formula; system; theory; remark; kinetic energy of the projectile (at 1 fs) [eV]; kinetic energy of the projectile (at 6 fs) [eV]; kinetic energy of the projectile (at 11 fs) [eV]; kinetic energy of the projectile (at 16.1 fs) [eV]; kinetic energy of the projectile (at 22.5 fs) [eV]; kinetic energy of the projectile (at 29 fs) [eV]
a-SiO2 bearing 4.1 Si–CH3 groups per nm²; one impact of a neutral 35 eV Ar atom, polar angle 0°, incoming line 0.98 Å from H (1.2 Å above top) and 1.54 Å from H (1.4 Å above top), 0 K substrate, depths below the host's highest atom, negative above it; r²SCAN molecular dynamics; "the total energy wasn't well conserved; one trajectory, not a mean; a learned potential made the glass"; 35.00; 34.75; 33.24; 29.08; 22.93; 17.97